adlayer of MoCp on Si-terminated Mo5Si3(110), lateral cell area: 1.01 nm² by rev-vdW-DF2 (remark: not checked against measurements; a forced packing, past saturation) -> average formation energy per adsorbate at a coverage of 5.0 nm⁻², relative to bulk Mo and gas-phase CH4 and H2 5.64 eV
the reaction MoO(PhEt)* → Mo(PhEt)* + O* on Mo(321) precovered with 13.2 O per nm², 1.67 nm² cell, PhEt: ethylbenzene by r2SCAN+rVV10//rev-vdW-DF2 (remark: the same calculation in rev-vdW-DF2 missed its lab check on clean surfaces' barriers; the layer has a lower arrangement that the search missed; the barrier may be too high, as the path starts above the reactants' lowest state) -> forward activation barrier from the adsorbed reactant 2.00 eV